- cubic barium yttrium zirconium oxide Ba$_2$YZrO$_6$ [Fm-3m]: r²SCAN maximum oxygen nuclear quadrupole resonance (NQR) frequency 0.851 MHz
- Fr2LiAcBr6 [Fm-3m]: r²SCAN+rVV10 maximum bromine nuclear quadrupole resonance (NQR) frequency 19.4 MHz
- cubic barium bismuth indium oxide Ba$_2$BiInO$_6$ [Fm-3m]: r²SCAN maximum oxygen nuclear quadrupole resonance (NQR) frequency 2.19 MHz
- cubic potassium copper rhodium chloride K$_2$CuRhCl$_6$ [Fm-3m]: r²SCAN maximum chlorine nuclear quadrupole resonance (NQR) frequency 21.2 MHz
- cubic yttrium silver nickel oxide YAg$_3$Ni$_4$O$_{12}$ [Im-3]: r²SCAN+U maximum nickel nuclear quadrupole resonance (NQR) frequency 2.35 MHz, principal EFG component V$_{zz}$ at the O site -13.4 ×10²¹ V/m², electric field gradient asymmetry η at the oxygen nucleus 0.08, absolute value of eQV_zz/h at the oxygen nucleus 8.27 MHz, maximum oxygen nuclear quadrupole resonance (NQR) frequency 2.48 MHz
- Fr2LiCeCl6 [Fm-3m]: r²SCAN+U maximum chlorine nuclear quadrupole resonance (NQR) frequency 3.22 MHz
- Cs2KLuCl6 [Fm-3m]: r²SCAN+rVV10 maximum chlorine nuclear quadrupole resonance (NQR) frequency 2.88 MHz
- orthorhombic cesium beryllium vanadium sulfide Cs$_2$BeVS$_4$ [Fddd]: r²SCAN+rVV10 maximum sulfur nuclear quadrupole resonance (NQR) frequency 1.92 MHz
- cubic barium neodymium iridium oxide Ba$_2$NdIrO$_6$ [Fm-3m]: r²SCAN maximum oxygen nuclear quadrupole resonance (NQR) frequency 1.11 MHz
- CuRh2O4 [Fd-3m]: r²SCAN+U maximum oxygen nuclear quadrupole resonance (NQR) frequency 0.113 MHz
- ZrInBa2O6 [Fm-3m, no. 225]: r²SCAN maximum oxygen nuclear quadrupole resonance (NQR) frequency 0.432 MHz
- Al2Pt2NiMnTi2 [P-4m2]: r²SCAN maximum aluminum nuclear quadrupole resonance (NQR) frequency 0.391 MHz